DFT results

Nb2NiAl3 [P63/mmc]; DFT-PBEsol (remark: without LO-TO splitting); top optical phonon 534 cm-1
AuCoS2 [R-3m]; DFT-PBEsol (remark: without LO-TO splitting); top optical phonon 439 cm-1
CdGaNO [Pca21]; SevenNet-l3i5 (machine-learned potential) (remark: without LO-TO splitting); top optical phonon 630 cm-1
Pb3ZnSTe3 [Amm2]; PET-OMat-S (machine-learned potential) (remark: without LO-TO splitting); top optical phonon 202 cm-1
CaLa2Zn [Immm]; DFT-PBEsol (remark: without LO-TO splitting); top optical phonon 155 cm-1
Cs2PbBr4 [C2/m]; PET-OMAD-S (machine-learned potential) (remark: without LO-TO splitting); top optical phonon 123 cm-1
ordered Hf0.5Zr1.5S3 [C2/m]; SevenNet-l3i5 (machine-learned potential) (remark: without LO-TO splitting); top optical phonon 356 cm-1
Y2Sc4Sn3O2 [I4/mmm]; DFT-PBEsol (remark: without LO-TO splitting); top optical phonon 392 cm-1
ordered Mg2In2.5Ga0.5 [P-1]; DFT-PBEsol (remark: without LO-TO splitting); top optical phonon 212 cm-1
TaNb2VN4 [P3m1]; DFT-r2SCAN (remark: without LO-TO splitting); top optical phonon 639 cm-1
SrLa2 [P-3m1]; SevenNet-0 (machine-learned potential) (remark: without LO-TO splitting); top optical phonon 78 cm-1
Mg5Pd [P4/mmm]; DFT-PBEsol (remark: without LO-TO splitting); top optical phonon 280 cm-1
GaAlNSb [Cc]; DFT-PBEsol (remark: without LO-TO splitting); top optical phonon 633 cm-1
CoPt [P4/nmm]; DFT-PBEsol (remark: without LO-TO splitting); top optical phonon 265 cm-1
Zr8Sn [I4/mmm]; MACE-MPA-0 (machine-learned potential) (remark: without LO-TO splitting); top optical phonon 140 cm-1
BaMnAs2O8 [C2/m]; DFT-PBEsol (remark: not the ground state; without LO-TO splitting); top optical phonon 882 cm-1
SrIr2CuGa4 [R-3m]; PET-OMat-S (machine-learned potential) (remark: without LO-TO splitting); top optical phonon 194 cm-1
Ni7Cu3 [C2/m]; DFT-PBEsol (remark: without LO-TO splitting); top optical phonon 296 cm-1
LaAgF4 [P4/mmm]; DFT-PBEsol (remark: without LO-TO splitting); top optical phonon 371 cm-1
Rh2In5 [C2/m]; PET-OMat-S (machine-learned potential) (remark: without LO-TO splitting); top optical phonon 208 cm-1
CoNi2Cu [P4/mmm]; PET-OMat-S (machine-learned potential) (remark: without LO-TO splitting); top optical phonon 284 cm-1
Au2GaSb [I-42d]; DFT-PBEsol (remark: without LO-TO splitting); top optical phonon 218 cm-1
ordered Cd0.2Hg0.4Zn0.4Te [C2]; PET-OMAD-S (machine-learned potential) (remark: without LO-TO splitting); top optical phonon 178 cm-1
TaW5 [C2/m]; DFT-PBEsol (remark: without LO-TO splitting); top optical phonon 218 cm-1